Computed values

TiI4* → TiI3* + I* step on Al-terminated Al3Ti(110) at a CH3CH(CH2)CH3 precoverage of 3.6 nm⁻², 1.4 nm² cell
functional: rev-vdW-DF2
Ti-I distance in the transition state (breaking bond): 3.97 Å
magnitude of the transition state's imaginary frequency (rigid slab): 11 cm-1
net Bader charge on the adsorbate in the transition state: -0.55 e
zero-point correction to the forward barrier: -0.01 eV